aqueous oxidation of the Si-Si bond of Si(OSiH3)3-SiH3 (a cluster model of silicon under its native oxide) by H2O2, oxidation by a one-step mechanism, 1 mol dm⁻³ etchant, 3 explicit water molecules added | ωB97M-V/C-PCM//B3LYP-D4 (remark: this method missed its lab check) | ΔG of the reactant complex vs. separated reactants (25 °C): 45.3 kJ mol⁻¹ | Gibbs energy of the transition state relative to the separated reactants (2 Si-O bonds form, Si-Si breaks, O-O breaks and 4 H transfers, 25 °C): 122.7 kJ/mol | Gibbs free energy change from the separated reactants to the product complex at 25 °C: -515.6 kJ mol⁻¹
cyclo[CCH(O)CHCHCHCH]* → cyclo[CCCH(O)CHCHCH]* + H* on Rh(211) | RPBE//rev-vdW-DF2 | intrinsic activation energy of the surface step, from the adsorbed reactant: 0.55 eV